DFT results

## tetragonal GdRhAs (#109)
r2SCAN results
mass per unit volume: 9.16 g/cm3
cohesive energy (E_coh): 5.30 eV atom⁻¹
N(EF): 0.38 per eV per atom

## orthorhombic Mg2(OH)3Cl (#31)
r2SCAN+rVV10 results
mass per unit volume: 2.55 g/cm3
energy relative to the most stable decomposition products: 33 meV atom⁻¹
cohesive energy (E_coh): 4.25 eV atom⁻¹